r²SCAN predicts that an O atom (bonded to 3 In and 1 Zn; 2.60 Å from the defect) at interstitial H (charge -1; as H on metal; nearest metals Zn at 1.7 Å, Zn at 1.9 Å, In at 2.2 Å, Ga at 2.7 Å and Ga at 3.1 Å) in melt-quenched amorphous InGaZnO4 (quench rate 3 K/ps) (remark: such values missed their lab check; a learned potential made the glass; usually not the lowest form at this charge; includes a lasting rearrangement of the glass) has an electric quadrupole coupling constant C_Q of the O-17 nucleus of -2.45 MHz and an electric field gradient asymmetry parameter of 0.36.